DFT results

| crystal | method | result |
|---|---|---|
| ZnS(10-10) [P6_3mc] [4H polytype]/BaTiO3(100) [P4mm] interface | r2SCAN+rVV10 | work of separation per unit area 0.858 J m-2; shortest interatomic distance across the interface 1.90 Å; interfacial dipole 2.41 eV |
| InSiTe3(0001) [P-31m] on a MgB7(001) [Imma] substrate | r2SCAN+rVV10 with HSE06 band edges | Ev(InSiTe3) - Ev(MgB7) 0.462 eV; Ec(InSiTe3) - Ec(MgB7) -0.818 eV |
| PbHfO3/PbZr0.5Hf0.5O3 on PbHfO3(001) | a dielectric-dependent hybrid + spin-orbit coupling | Ev(PbHfO3) - Ev(PbZr0.5Hf0.5O3) -0.00697 eV; calculated bandgap of PbHfO3 3.48 eV; calculated bandgap of PbZr0.5Hf0.5O3 3.57 eV |
| TiSi on top of AlGaAs2(001) | r2SCAN | interfacial energy per unit area (γ_int) 0.811 J m-2 |
| Pm-3m SrTiO3(100) on F-43m ScNiSb(100) | r2SCAN+rVV10 with HSE06 band edges | Ev(SrTiO3) - Ev(ScNiSb) -3.29 eV; Ec(SrTiO3) - Ec(ScNiSb) -0.312 eV |
| Fm-3m Co(100) on P-421c Pd4S(001) | r2SCAN+rVV10 | work of separation per unit area 3.93 J m-2; shortest interatomic distance across the interface 2.47 Å; junction contact potential -0.454 eV |
| Ta(110) [Im-3m]/Cu2SnTe3(010) [Imm2] interface | r2SCAN+rVV10 | work of separation per unit area 2.34 J m-2; shortest interatomic distance across the interface 2.61 Å; junction contact potential 0.485 eV |
| Bi2S3(100) [Pnma]/BaTiO3(110) [P4mm] interface | r2SCAN+rVV10 | work of separation per unit area 0.690 J m-2; shortest interatomic distance across the interface 2.79 Å; interfacial dipole 0.216 eV |